When Mn2Rh5Cu (I4/mmm) is calculated with DFT (r2SCAN) (remark: not the ground state), the total magnetic moment per atom is 0.10 μB per atom.
We ran LAK on VTaSi6C8 (Pm, monoclinic) (+1.5% uniaxial strain along [100]) and found that its total magnetic moment per atom is 0.09 μB per atom.
When the bismuth manganese aluminum oxide Bi2MnAlO6 (P4/mmm, tetragonal) is calculated with DFT-PBEsol, the total magnetic moment per atom is 0.30 μB per atom.
We ran PBEsol+SOC on the lead iron chloride PbFe2Cl6 (P-31m, trigonal) (on the lattice of PbMn2Cl6) and found that its total magnetic moment per atom is 0.89 μB per atom.
We ran DFT (r2SCAN) on the lanthanum gadolinium selenide La6GdSe8 (Fm-3m, cubic) (-3.6% biaxial strain in the (001) plane, other dimensions held) and found that its total magnetic moment per atom is 0.49 μB per atom.
When Cs3ErV2O8 (P-3m1) is calculated with DFT-PBEsol, the total magnetic moment per atom is 0.21 μB per atom.
When C20H12N4NiS8 (P-1, triclinic) (at 4 GPa) is calculated with DFT (LDA), the total magnetic moment per atom is 0.00 μB per atom.
We ran DFT (LDA) on VFe3 (I4/mmm) (remark: doubtful) and found that its total magnetic moment per atom is 1.33 μB per atom.